First-principles data

According to EAM (force field), CoCu2 in Cmcm has a Debye temperature derived from elastic moduli of 368.6 K. At the MACE-MPA-0 (machine-learned potential) level, Pd2NiPtSi2 in P-4m2 (m/n superlattice, m = 1, n = 1) shows a Debye temperature derived from elastic moduli of 284.9 K. According to PBEsol, Pd2AlGa in P4/mmm (2 + 2 superlattice) has a Debye temperature derived from elastic moduli of 288.8 K. At the MACE-MPA-0 (machine-learned potential) level, Bi2TaNbO8 in P2 (1 + 1 superlattice) shows a Debye temperature derived from elastic moduli of 322.6 K.